Within SevenNet-l3i5 (machine-learned potential), RbKTl2In4Te4 (space group C2/m) is found to have a bulk modulus B of 15 GPa.
HfCuNiAl intermetallic (space group P63mc) was studied in PBEsol, where its bulk modulus B equals 158 GPa.
Within MACE-MPA-0+D3(BJ) (machine-learned potential), Mg2Ge2PAs3 (space group C2) is found to have a bulk modulus B of 65 GPa.
Within MACE-MPA-0 (machine-learned potential), In2Sc3N5 (space group R3m) is found to have a bulk modulus B of 123 GPa.
Within PBEsol, TaWO4 (space group P-421m) is found to have a bulk modulus B of 279 GPa.
HfRh2Co intermetallic (space group P4/mmm) was studied in MACE-MPA-0 (machine-learned potential), where its bulk modulus B equals 186 GPa.
Within PBEsol, lithium yttrium telluride (LiYTe2) (space group P-3m1) is found to have a bulk modulus B of 35 GPa.
Sc6InAgZn4 intermetallic (space group I4/mmm) was studied in MACE-MPA-0 (machine-learned potential), where its bulk modulus B equals 64 GPa.
Ti3Co2IrAl6 intermetallic (space group Cmmm) was studied in PBEsol (remark: doubtful: it relaxed to a cell whose proportions differ from the given one's by over 8%), where its bulk modulus B equals 150 GPa.
Within PBEsol, MgHfIr2 intermetallic (space group Fm-3m) is found to have a bulk modulus B of 206 GPa.
strontium calcium fluoride (SrCaF2) (space group R-3m) was studied in PBEsol, where its bulk modulus B equals 45 GPa.
Within PBEsol, molybdenum gallium germanide (Mo4GaGe) (space group P4/mmm) is found to have a bulk modulus B of 224 GPa.
Na2CdSTe (space group P3m1) was studied in SOGGA, where its bulk modulus B equals 29 GPa.
Within rVV10, ReMoS3Te (space group P3m1) is found to have a bulk modulus B of 53 GPa.
Cs2CaClI3 (space group Immm) was studied in MACE-MPA-0 (machine-learned potential), where its bulk modulus B equals 14 GPa.
SrSnPbTe3 (space group Imm2) was studied in PBEsol, where its bulk modulus B equals 42 GPa.
Ta3Ga2 intermetallic (space group P4/mbm) was studied in PBEsol, where its bulk modulus B equals 202 GPa.
GeSnS2Se2 (space group Pm) was studied in rVV10, where its bulk modulus B equals 37 GPa.
TaMoIr2 intermetallic (space group Pmmm) was studied in MACE-MPA-0 (machine-learned potential), where its bulk modulus B equals 290 GPa.
ReVS3Te (space group P3m1) was studied in r²SCAN+D3(BJ), where its bulk modulus B equals 48 GPa.
Sc2H2FBr3 (space group P3m1) was studied in PET-MAD-S 1.6+D3(BJ) (machine-learned potential), where its bulk modulus B equals 43 GPa.
Within HSE06+D3(BJ), indium aluminum selenide (InAlSe3) (space group C2/m) is found to have a bulk modulus B of 34 GPa.
Within SOGGA, Mg7Sn intermetallic (space group Fm-3m) is found to have a bulk modulus B of 42 GPa.
tantalum nickel silicide (TaNi6Si4) (space group P-6m2) was studied in PET-OMat-S (machine-learned potential), where its bulk modulus B equals 194 GPa.